{"compound": "Gd-substituted Pbca ZrO₂ (antipolar orthorhombic), Gd/(all cations) = 6.25%, compensating O vacancy site fraction = 1.56%", "system": "lattice-matched to the polar phase's (111) plane under -3% biaxial strain, own minimum-energy orientation, cation disorder from a single Zr₃₀Gd₂O₆₃ SQS", "method": "r2SCAN+rVV10", "mean Bader charge on Gd atoms [e]": 2.19, "mean Bader charge on Zr atoms [e]": 2.68, "mean Bader charge on O atoms [e]": -1.34}
{"compound": "monoclinic (P21/c) HfO2 with Gd on 6.25% of the cation sites and compensating vacancies on 1.56% of the O sites", "system": "clamped to the polar phase's (001) plane at -3% biaxial strain, in its own lowest orientation, one quasi-random Hf30Gd2O63 cell", "method": "r2SCAN+rVV10", "mean Bader charge on Gd atoms [e]": 2.18, "mean Bader charge on Hf atoms [e]": 2.70, "mean Bader charge on O atoms [e]": -1.36}
{"compound": "polar orthorhombic (Pca21) HfO₂ with Gd on 12.5% of the cation sites and compensating vacancies on 3.12% of the O sites", "system": "(001) thin film under 0% biaxial strain, one quasirandom Hf₂₈Gd₄O₆₂ supercell", "method": "r2SCAN+rVV10", "mean Bader charge on Gd atoms [e]": 2.21, "mean Bader charge on Hf atoms [e]": 2.72, "mean Bader charge on O atoms [e]": -1.37}
{"compound": "polar orthorhombic (Pca21) Hf₀.₅Zr₀.₅O₂ with Gd on 6.25% of the cation sites and compensating vacancies on 1.56% of the O sites", "system": "lattice-matched to the polar phase's (111) plane under +1% biaxial strain, own minimum-energy orientation, cation disorder from a single Hf₁₅Zr₁₅Gd₂O₆₃ SQS", "method": "r2SCAN+rVV10", "mean Bader charge on Gd atoms [e]": 2.20, "mean Bader charge on Hf atoms [e]": 2.73, "mean Bader charge on Zr atoms [e]": 2.69, "mean Bader charge on O atoms [e]": -1.36}